DFT results

DFT (r2SCAN) gives a pair of nitrogen interstitials in Cu (Fm3̄m) (108-site supercell, 3.71 Å apart, sharing 1 host neighbour, each N beside 6 Cu) a change in the relaxation volume on pairing of 0.1 Å³, a largest displacement of a host atom of 0.19 Å, a Bader charge of N of -1.21 e and a shortest N-Cu distance of 1.86 Å.